Calculated properties

PBEsol run on BeHg3Te2S2 (Cmm2) finished: ΔHf = -0.25 eV/atom
SevenNet-l3i5 (machine-learned potential) run on Na2Au2SnPbO4 (C2, No. 5) (remark: doubtful: it relaxed to a cell whose proportions differ from the given one's by over 8%) finished: ΔHf = -0.97 eV/atom